DFT results

Ru(0001)-(1×1)-H with H in all fcc hollows, surface Ru atom (bonded to 2 H and 9 Ru, and to F of the adsorbate; level with the adsorbate-free surface's top heavy atom; one of 3 alike) beside reacted F2 (split into HF (with H from the slab, with no bond to the surface) and F (on Ru)), areal coverage of 0.99 per square nanometer; r²SCAN ΔSCF on r²SCAN+rVV10 geometries (remark: its lab check passed, but had no case like this; other products may be lower); binding energy E<sub>b</sub> of the ruthenium 3d5/2 level with respect to the Fermi energy after calibration to one experimental line 279.87 eV; Ru 3d5/2 binding energy shift relative to the substrate peak -0.12 eV; Ru 3d5/2 initial-state shift vs. the substrate line -0.04 eV; final-state component of the Ru 3d5/2 CLS (referenced to the substrate line) -0.08 eV
pristine RuAl(110), surface Ru atom (bonded to 6 Al and 4 Ru, and to F of the adsorbate; 0.1 Å above the adsorbate-free surface's top heavy atom; one of 3 alike) beside reacted WF6 (split into F4W (on Al and Ru) and 2 × F (on Al and Ru)), areal coverage of 1.00 per square nanometer; r²SCAN ΔSCF on r²SCAN+rVV10 geometries (remark: its lab check passed, but had no case like this; its calibration, in a metal, may not carry over; other products may be lower); binding energy E<sub>b</sub> of the ruthenium 3d5/2 level with respect to the Fermi energy after calibration to one experimental line 278.63 eV